{"formula": "4H-silicon carbide", "case": "interstitial Ru atom, 4H polytype, charge -1, spin 1/2, about C1 symmetry, nucleus: Ru with 4 C at 2.00 to 2.17 Å and 6 Si at 2.16 to 2.48 Å, part of the defect and with the most spin", "xc": "HSE06", "remark": "not checked against measurements", "¹⁰¹Ru NQCC (eQV_zz/h) [MHz]": 105, "quadrupole asymmetry parameter": 0.12}